Calculated properties

Task: estimate the r2SCAN+D3(BJ) result for a 2D form of SbVS4 in #10 (2 layers).
Answer: average nearest-neighbor distance 2.388 Å, distance between the outermost atomic planes 8.675 Å and avg. interlayer spacing 5.810 Å

Q: What does r2SCAN give for the (11-20) Hf2PtNiSi2 surface in #160 (8.3 Å film)?
A: The average nearest-neighbor distance is 2.436 Å, the slab thickness between the outermost nuclei is 6.462 Å and the minimum interatomic distance is 2.316 Å.

Task: estimate the r2SCAN result for the (101) HfTa4Nb5 surface in #123 (9.7 Å film).
Answer: average nearest-neighbor distance 2.753 Å, slab thickness between the outermost nuclei 8.666 Å and minimum interatomic distance 2.644 Å

Q: What does r2SCAN give for the (001) Ca3RhCu surface in #59 (19.4 Å film)?
A: The average nearest-neighbor distance is 2.758 Å, the slab thickness between the outermost nuclei is 18.36 Å and the minimum interatomic distance is 2.442 Å.

Task: estimate the r2SCAN+D3(BJ) result for a sheet of IrPt2S6 in C2/m (2 layers).
Answer: average nearest-neighbor distance 2.368 Å, distance between the outermost atomic planes 7.802 Å and avg. interlayer spacing 5.302 Å

Q: What does r2SCAN give for the (010) Zr2TiN2 surface in #12 (6.9 Å film)?
A: The average nearest-neighbor distance is 2.116 Å, the slab thickness between the outermost nuclei is 4.846 Å and the minimum interatomic distance is 2.038 Å.

Task: estimate the r2SCAN result for the (110) surface of BaSnBi2 in Cmcm (9.0 Å film).
Answer: average nearest-neighbor distance 3.224 Å, slab thickness between the outermost nuclei 8.029 Å and minimum interatomic distance 3.084 Å

Q: What does PBEsol give for the (10-10) Li3CeSb2 surface in #164 (3.9 Å film)?
A: The average nearest-neighbor distance is 2.801 Å, the slab thickness between the outermost nuclei is 3.325 Å and the minimum interatomic distance is 2.697 Å.

Q: What does r2SCAN+D3(BJ) give for a 2D form of Ta2TiPt2Se10 in #8 (1 layer)?
A: The average nearest-neighbor distance is 2.525 Å, the distance between the outermost atomic planes is 3.386 Å, the a-axis length is 3.586 Å and the b-axis length is 15.57 Å.

Q: What does PBEsol give for the (10-10) CeBr3 surface in #176 (13.8 Å film)?
A: The average nearest-neighbor distance is 3.000 Å, the slab thickness between the outermost nuclei is 12.60 Å and the minimum interatomic distance is 2.952 Å.

Task: estimate the r2SCAN result for the (010) Zr2TiN surface in #71 (6.1 Å film).
Answer: average nearest-neighbor distance 2.151 Å, slab thickness between the outermost nuclei 4.337 Å and minimum interatomic distance 1.927 Å

Q: What does r2SCAN give for the (100) ScIrGa surface in #62 (12.6 Å film)?
A: The average nearest-neighbor distance is 2.559 Å, the slab thickness between the outermost nuclei is 11.91 Å and the minimum interatomic distance is 2.473 Å.